Task: estimate the AM05+SOC result for NbAu2 (P6/mmm).
Answer: density of states within about 0.2 eV of the Fermi level 0.309 states/eV per atom and mean Fermi velocity 6.276 10⁵ m/s